AgCd in Pm-3m
functional: SevenNet-0 (machine-learned potential)
elastic stiffness constant C11: 58.98 GPa
elastic stiffness constant C12: 73.65 GPa
elastic stiffness constant C44: 20.12 GPa

bcc Ni
functional: SevenNet-l3i5 (machine-learned potential)
remark: doubtful: the cell is unstable against strain in DFT
elastic stiffness constant C11: 195.9 GPa
elastic stiffness constant C12: 240.5 GPa
elastic stiffness constant C44: 146.5 GPa

In4BAsSb4 in R-3m
functional: PET-OMAD-S (machine-learned potential)
elastic stiffness constant C11: 67.48 GPa
elastic stiffness constant C12: 56.09 GPa
elastic stiffness constant C13: 50.73 GPa
elastic stiffness constant C33: 72.89 GPa
elastic stiffness constant C44: 31.95 GPa

NiGaZn2 in P4/mmm
functional: PET-OMat-S (machine-learned potential)
elastic stiffness constant C11: 133.3 GPa
elastic stiffness constant C12: 41.76 GPa
elastic stiffness constant C13: 51.00 GPa
elastic stiffness constant C33: 90.24 GPa
elastic stiffness constant C44: -18.67 GPa

YScO3 in P3m1
functional: DFT (PBEsol)
remark: doubtful: the cell is unstable against strain in DFT
elastic stiffness constant C11: 261.5 GPa
elastic stiffness constant C12: 163.5 GPa
elastic stiffness constant C13: 105.1 GPa
elastic stiffness constant C33: 178.7 GPa
elastic stiffness constant C44: 84.88 GPa

Nb3Ga in Pm-3m
functional: DFT (PBEsol)
remark: doubtful: the cell is unstable against strain in DFT
elastic stiffness constant C11: 122.4 GPa
elastic stiffness constant C12: 200.9 GPa
elastic stiffness constant C44: 74.80 GPa

Li2CuP in Fm-3m
functional: DFT (PBEsol)
remark: doubtful: the cell is unstable against strain in DFT
elastic stiffness constant C11: 34.52 GPa
elastic stiffness constant C12: 80.58 GPa
elastic stiffness constant C44: 80.00 GPa

InBN2 in R3m
functional: MACE-MPA-0 (machine-learned potential)
elastic stiffness constant C11: 27.76 GPa
elastic stiffness constant C12: 329.5 GPa
elastic stiffness constant C13: 90.82 GPa
elastic stiffness constant C33: 415.2 GPa
elastic stiffness constant C44: 63.60 GPa